Simulation summary

1. gaseous GeBrI3, name: bromotriiodogermane: B2GP-PLYP-D3(BJ)//ωB97X-D3(BJ) ionization energy without geometry relaxation 9.53 eV
2. gaseous Se(OEt)2, name: diethoxoselenium: r²SCAN-D4//ωB97X-D3(BJ) (remark: not checked against measurements) ionization energy without geometry relaxation 8.25 eV, first adiabatic ionization energy 7.80 eV, adiabatic electron affinity (AEA) 1.03 eV, vertical detachment energy of the anion 2.49 eV
3. gaseous WMe4, name: tetramethyltungsten: r²SCAN-D4//ωB97X-D3(BJ) (remark: not checked against measurements) ionization energy without geometry relaxation 6.77 eV, first adiabatic ionization energy 6.49 eV, adiabatic electron affinity (AEA) -0.06 eV, vertical detachment energy of the anion 0.56 eV
4. gaseous SnMe3(dmp), name: (3-dimethylaminopropyl)trimethyltin: B2GP-PLYP-D3(BJ)//ωB97X-D3(BJ) (remark: not checked against measurements) ionization energy without geometry relaxation 8.23 eV, AIE (cation rearranges) 7.02 eV
5. gaseous Si(NMe2)3(OEt), name: tris(dimethylamino)(ethoxy)silane: ωB97M-V//ωB97X-D3(BJ) (remark: not checked against measurements) ionization energy without geometry relaxation 7.87 eV, first adiabatic ionization energy 7.26 eV
6. gaseous PO(OMe)2, name: dimethoxooxophosphorus: B2GP-PLYP-D3(BJ)//ωB97X-D3(BJ) (remark: not checked against measurements) ionization energy without geometry relaxation 8.74 eV, first adiabatic ionization energy 7.25 eV, vertical electron affinity 1.11 eV, adiabatic electron affinity (AEA) 2.17 eV, vertical detachment energy of the anion 3.21 eV
7. gaseous Te(OH)2, name: dihydroxotellurium: ωB97M-V//ωB97X-D3(BJ) (remark: not checked against measurements) ionization energy without geometry relaxation 8.64 eV, first adiabatic ionization energy 8.36 eV, adiabatic electron affinity (AEA) 0.99 eV, vertical detachment energy of the anion 2.67 eV
8. gaseous Sn(iPr), name: isopropyltin: ωB97M-V//ωB97X-D3(BJ) (remark: not checked against measurements) ionization energy without geometry relaxation 6.61 eV, first adiabatic ionization energy 6.54 eV, vertical electron affinity 0.85 eV, adiabatic electron affinity (AEA) 0.96 eV, vertical detachment energy of the anion 0.96 eV
9. gaseous ZrCl(OH)3, name: chlorotrihydroxozirconium: CCSD(T)//ωB97X-D3(BJ) (remark: not checked against measurements) ionization energy without geometry relaxation 11.11 eV
10. gaseous Nb(OMe), name: methoxoniobium: PBE0-D3(BJ)//ωB97X-D3(BJ) (remark: not checked against measurements) ionization energy without geometry relaxation 6.61 eV, first adiabatic ionization energy 6.17 eV, vertical electron affinity 0.46 eV, adiabatic electron affinity (AEA) 0.50 eV, vertical detachment energy of the anion 0.52 eV
11. gaseous As(tBu)Cl2, name: (tert-butyl)dichloroarsine: PBE0-D3(BJ)//ωB97X-D3(BJ) ionization energy without geometry relaxation 9.13 eV
12. gaseous SbO(OH)2, name: dihydroxooxoantimony: PBE0-D3(BJ)//ωB97X-D3(BJ) (remark: not checked against measurements) ionization energy without geometry relaxation 10.38 eV, AIE (cation rearranges) 9.23 eV, vertical electron affinity 2.78 eV, adiabatic electron affinity (AEA) 3.22 eV, vertical detachment energy of the anion 3.49 eV
13. gaseous Ga(CH2Ph)Cl2, name: (benzyl)dichlorogallium: PBE0-D3(BJ)//ωB97X-D3(BJ) ionization energy without geometry relaxation 8.68 eV
14. gaseous NbF4(NCO), name: tetrafluoro(isocyanato)niobium: PBE0-D3(BJ)//ωB97X-D3(BJ) (remark: not checked against measurements) ionization energy without geometry relaxation 12.17 eV, first adiabatic ionization energy 10.75 eV, vertical electron affinity 1.63 eV, adiabatic electron affinity (AEA) 2.28 eV, vertical detachment energy of the anion 2.94 eV
15. gaseous ZrCl3(OSiMe3), name: trichloro(trimethylsiloxo)zirconium: PBE0-D3(BJ)//ωB97X-D3(BJ) (remark: not checked against measurements) ionization energy without geometry relaxation 10.27 eV, first adiabatic ionization energy 9.45 eV, vertical electron affinity 0.31 eV, adiabatic electron affinity (AEA) 1.04 eV, vertical detachment energy of the anion 1.99 eV
16. gaseous HfPhCl3, name: trichloro(phenyl)hafnium: r²SCAN-D4//ωB97X-D3(BJ) (remark: not checked against measurements) ionization energy without geometry relaxation 9.27 eV, first adiabatic ionization energy 8.74 eV, vertical electron affinity 0.83 eV, adiabatic electron affinity (AEA) 0.96 eV, vertical detachment energy of the anion 1.85 eV